DFT results

r²SCAN+U with HSE06's shift gives Si-La-B-O glass (cation ratio Si:La:B = 51:34:15) (remark: a learned potential made the glass) a calculated E_Tauc of 6.339 eV and a real part of the refractive index at 633 nm of 1.732.
r²SCAN with HSE06's shift predicts that amorphous Ge48Se37Te15 (remark: a learned potential made the glass; this method failed a lab check: Tauc gap, between like materials) has a calculated E_Tauc of 0.617 eV.
r²SCAN+U with HSE06's shift predicts that Si₂₅.₇La₇.₃B₃.₃O₅₆.₇N₇ glass (remark: a learned potential made the glass) has a calculated E_Tauc of 5.613 eV and a real part of the refractive index at 633 nm of 1.675.
r²SCAN with HSE06's shift predicts that amorphous In14Sb10Se76 has a calculated E_Tauc of 1.484 eV and a real part of the refractive index at 1550 nm of 2.822.